DFT results

compound  symmetry  theory  energy by which the lowest altermagnetic ordering is favored over its best non-AM competitor [meV per magnetic atom]
MgMo3O6  Pc, No. 7  r2SCAN+U  -7.9
SrCoP  I41md, No. 109  r²SCAN  -58.7
iron(II) oxide  P21/c, No. 14  r2SCAN+U  -18.6
Y2MnNi  Pmc21, No. 26  r²SCAN  -112.7
Co2NiAl4  I4/mmm  r²SCAN  -4.5
Na2CrCl4  P21/c  r2SCAN+U  -2.2
CuFeO(AsO4)  Pnnm, No. 58  r²SCAN  -64.5
MgVO2  Fd-3m, No. 227  r2SCAN+U  -3.5
pyrochlore iron(III) fluoride  -  r2SCAN+U  0.0
CaCoC  P42/mmc  r²SCAN  -143.4
manganese molybdate  Pnma, No. 62  r²SCAN  -2.8
Ni2O(PO4)  I41/amd, No. 141  r2SCAN+U  -19.7
VO2  Pmn21  r2SCAN+U  -30.2
CuCl2  I41/a  r2SCAN+U  -8.2
AlReO4  I41md, No. 109  r²SCAN  -86.3
V3SeF7  C2/c, No. 15  r2SCAN+U  -10.4